DFT results

Crystal  Theory  Remark  Result
Fm-3m TiC(100) on C2/c Y2MoO6(110)  r²SCAN+rVV10  this method failed a lab check: work of separation  ideal work of separation (W_sep) 0.771 J m-2
P6/mmm HfB2(10-11) on P-6m2 MoP(10-11)  r²SCAN+rVV10  -  ideal work of separation (W_sep) 4.22 J m-2; d_min (film–substrate) 2.12 Å; contact potential difference -0.128 eV
cubic GaP(110) grown on cubic SiC2N4(110)  r²SCAN+rVV10  -  ideal work of separation (W_sep) 0.248 J m-2; d_min (film–substrate) 1.81 Å; interface dipole Δ 0.347 eV
cubic LiCl(100) grown on cubic PtP2(100)  r²SCAN+rVV10  -  ideal work of separation (W_sep) 0.261 J m-2; d_min (film–substrate) 2.90 Å; interface dipole Δ -0.436 eV
hexagonal TaB2(0001) grown on cubic ThN(111), coincidence cell 3  r²SCAN+rVV10  -  ideal work of separation (W_sep) 4.24 J m-2; d_min (film–substrate) 2.55 Å; contact potential difference 2.55 eV
cubic HoRh(100) grown on cubic BAs(100), coincidence cell 2  r²SCAN+rVV10  this method failed a lab check: work of separation  ideal work of separation (W_sep) 3.74 J m-2
hexagonal YGa2(0001) grown on cubic Cu(100), coincidence cell 4  r²SCAN+rVV10  -  ideal work of separation (W_sep) 2.71 J m-2; d_min (film–substrate) 2.61 Å; contact potential difference -1.12 eV
Cmcm Fe3Al2Si4(010) on R-3c Ti2O3(01-12)  r²SCAN+rVV10  -  ideal work of separation (W_sep) 1.71 J m-2; d_min (film–substrate) 1.83 Å; contact potential difference 1.03 eV
cubic Rb2PbCl6(111) grown on cubic Cs2SnCl6(111)  r²SCAN+rVV10  -  ideal work of separation (W_sep) 0.309 J m-2; d_min (film–substrate) 3.60 Å; interface dipole Δ 0.318 eV
cubic PbS(110) grown on rhombohedral GeTe(11-20)  r²SCAN+rVV10  -  ideal work of separation (W_sep) 0.918 J m-2; d_min (film–substrate) 2.47 Å; interface dipole Δ -0.746 eV
cubic CaO(100) grown on orthorhombic ScAlN2(110) [wurtzite (10-10)], coincidence cell 2  r²SCAN+rVV10  -  ideal work of separation (W_sep) 1.36 J m-2; d_min (film–substrate) 1.93 Å; interface dipole Δ -1.56 eV
cubic GaP(110) grown on orthorhombic YFeO3(100)  r²SCAN+rVV10  -  ideal work of separation (W_sep) 1.38 J m-2; d_min (film–substrate) 1.97 Å; interface dipole Δ 1.28 eV
Ir(001)/Ca-terminated CaZrO3(010)  r²SCAN+rVV10  this method failed a lab check: a work of adhesion's change between two substrates  separation work 1.49 J m-2; adhesion energy W_ad (capped at twice the metal's surface energy) 1.49 J m-2; Young–Dupré contact angle 126 degrees
orthorhombic LaCrO3(100) grown on orthorhombic LaGaO3(100)  r²SCAN+rVV10  -  ideal work of separation (W_sep) 3.42 J m-2; d_min (film–substrate) 1.97 Å; interface dipole Δ -0.284 eV
tetragonal CuGaSe2(110) grown on tetragonal InGaP2(100) [zincblende (110)]  r²SCAN+rVV10  -  ideal work of separation (W_sep) 1.46 J m-2; d_min (film–substrate) 2.22 Å; interface dipole Δ -0.0493 eV
Pm-3m Ti3AlC(100) on Pbcn AlTaO4(010)  r²SCAN+rVV10  this method failed a lab check: work of separation  ideal work of separation (W_sep) 1.61 J m-2
orthorhombic CaTiO3(100) grown on cubic Y2O3(110)  r²SCAN+rVV10  -  ideal work of separation (W_sep) 1.35 J m-2; d_min (film–substrate) 2.26 Å; interface dipole Δ 0.440 eV
Fm-3m Pt(100) on Pnnm PtO2(110)  r²SCAN+rVV10  this method failed a lab check: work of separation  ideal work of separation (W_sep) 2.61 J m-2
tetragonal SnO2(110) grown on cubic GaN(110)  r²SCAN+rVV10  -  ideal work of separation (W_sep) 1.07 J m-2; d_min (film–substrate) 1.92 Å; interface dipole Δ 0.224 eV
R-3m Bi2Te3(0001) on I-42d CuBS2(101)  r²SCAN+rVV10  -  ideal work of separation (W_sep) 0.452 J m-2; d_min (film–substrate) 2.56 Å; interface dipole Δ -0.196 eV
tetragonal SnF4(001) grown on cubic KZnF3(100)  r²SCAN+rVV10  -  ideal work of separation (W_sep) 0.347 J m-2; d_min (film–substrate) 2.22 Å; interface dipole Δ -0.168 eV
cubic AcH2(110) grown on orthorhombic ZnCl2(010)  r²SCAN+rVV10  this method failed a lab check: work of separation  ideal work of separation (W_sep) 1.64 J m-2
cubic KZnF3(110) grown on trigonal Ba3MgNb2O9(10-12), coincidence cell 3  r²SCAN+rVV10  -  ideal work of separation (W_sep) 2.22 J m-2; d_min (film–substrate) 1.95 Å; interface dipole Δ 0.469 eV
cubic KF(100) grown on cubic MgSe(100)  r²SCAN+rVV10  -  ideal work of separation (W_sep) 0.479 J m-2; d_min (film–substrate) 2.45 Å; interface dipole Δ -3.61 eV